{"formula": "KCuSe", "sg": "P6_3/mmc", "xc": "r²SCAN+rVV10", "E_form [eV/atom]": -0.80}